First-principles data

Task: estimate the DFT (r2SCAN) result for La at the Sc position (LaSc) in Sc4TiN4 (I4/m) (site fraction 1/16).
Answer: near-Fermi-level density of states (DOS, window half-width ≈ 0.4 eV) 0.426 states/eV per atom

Task: estimate the PET-OMat-S (machine-learned potential) result for a neutral interstitial C atom (C_i) in LaRhAl4Si2 (P4/mmm) (32-site supercell, all Δμ = 0 relative to the elemental phases).
Answer: formation energy 1.98 eV

Task: estimate the DFT (r2SCAN) result for Cu at the P position (CuP) (site 1 of 2) in CdP2 (Pna21) (site fraction 1/16).
Answer: lattice parameter along the a axis 9.980 angstrom, b lattice parameter 5.341 angstrom, lattice parameter c 5.276 angstrom, average bond length at the dopant site (2 nearest neighbors) 2.161 angstrom and change in average atomic volume 0.146 %

Task: estimate the HISS+SOC result for LaIrNi2 (R3m).
Answer: near-Fermi-level density of states (DOS, window half-width ≈ 0.2 eV) 0.361 states/eV per atom and mean carrier speed at the Fermi energy 5.445 10⁵ m/s

Q: What does SCAN+rVV10 give for Sn3Ge2Si (I-4m2)?
A: The calculated VBM–CBM gap is 0.00 eV.

Q: What does WC give for Sc2NO(001) (C2/c) (6.7 Å thick film) (remark: doubtful: it includes the strain energy of another functional's geometry)?
A: The surface energy per unit area is 1.46 J m⁻².

Task: estimate the HSE12s result for the (11-20) surface of RbLiPdF6 (P312) (7.9 Å film).
Answer: EA 7.44 eV

Q: What does hybrid DFT (HSE06) give for a neutral In vacancy defect (VIn) in Au3In4 (I-43d) (Au-rich case, periodic cell with 28 atoms) (remark: doubtful: it includes the strain energy of another functional's geometry)?
A: The formation energy is 0.47 eV.

Task: estimate the hybrid DFT (HSE06) result for Ti2MoCu(110) (Fm-3m) (6.5 Å thick film) (remark: doubtful: it includes the strain energy of another functional's geometry).
Answer: surface energy per unit area 2.23 J m⁻²

Task: estimate the DFT (PBEsol) result for K2N2F (C2/m).
Answer: elastic-constant Debye temperature T_D 311.8 K

Task: estimate the DFT (r2SCAN) result for Ca2Ni2Ge (C2/c).
Answer: enthalpy of formation -0.41 eV per atom

Task: estimate the hybrid DFT (HSE06) result for As at the S position (AsS) in MgCdSTe (I212121) (site fraction 1/8).
Answer: calculated maximum gap around the Fermi energy 0.903 eV, calculated energy gap between occupied and unoccupied states 0.767 eV, net magnetic moment of the simulation cell (spin only) 1 μ_B and maximum spin magnetic moment on a single atom 0.328 μ_B